Computed values

Formula & Symmetry & Case & Functional & Remark & Result \\
\hline
AlBNP & P3m1, #156 & P = 15 GPa & PET-MAD-S 1.6+D3(BJ) (machine-learned potential) & - & mean atomic volume 10.5 Å³ per atom \\
YHSSe & P2$_1$/m, #11 & - & DFT-r2SCAN & - & maximum phonon frequency at Γ (simulation cell) 2675 cm⁻¹ \\
CrIrTe & Cmcm, #63 & - & r2SCAN+rVV10 & - & mean atomic volume 20.1 Å³ per atom \\
Sn$_2$HfSiO$_6$ & R3, #146 & - & DFT (LDA) & doubtful: it includes the strain energy of another functional's geometry & ΔE$_f$ -2.62 eV per atom \\
CaCdAg$_4$S$_4$ & C2/m, #12 & - & DFT-HSE06 & - & mean bond length between the Cd site and its 6 nearest neighbours 2.811 angstrom \\
Sn$_5$S$_2$Se$_2$Te & R3m, #160 & +2.4% (10-10) biaxial strain & DFT-HSE06 & - & mean atomic volume 28.4 Å³ per atom \\
Ta4Pd3Pt3 & Cmmm & - & MACE-MPA-0 (machine-learned potential) & - & ΔE$_f$ -0.49 eV per atom \\
TiMoPd & P4/nmm, #129 & - & DFT-r2SCAN & - & calculated energy gap 0.00 eV \\
Pt$_{10}$PdAu & C2/m, #12 & - & PET-OMat-S (machine-learned potential) & - & mean atomic volume 15.7 Å³ per atom \\
Mg5Se4Te & R3m & - & DFT-PBEsol & - & hole eff. mass (directional harmonic avg.) 0.490 mₑ; arithmetic mean of the Voigt and Reuss shear moduli 14.12 GPa; isotropic Young's modulus in the Voigt–Reuss–Hill (VRH) scheme 38.33 GPa; elastic stiffness constant C$_{11}$ 68.23 GPa; elastic stiffness constant C$_{12}$ 34.74 GPa \\
Mg$_3$BeN$_2$O & P4/mmm, #123 & - & DFT-r2SCAN & - & mean atomic volume 10.2 Å³ per atom \\
NbPtGa & F-43m & - & PBEsol on HSE06 bands+SOC & - & electron mobility averaged over all directions at room temperature 1406 cm² V⁻¹ s⁻¹; electron mobility μ$_e$ in the loading direction at room temperature 1406 cm² V⁻¹ s⁻¹; average electron mobility perpendicular to the stress at room temperature 1406 cm² V⁻¹ s⁻¹; μ$_p$ at room temperature (isotropic average) 958.5 cm² V⁻¹ s⁻¹; hole mobility parallel to the applied stress at room temperature 958.5 cm² V⁻¹ s⁻¹; mean hole mobility transverse to the applied stress at room temperature 958.5 cm² V⁻¹ s⁻¹ \\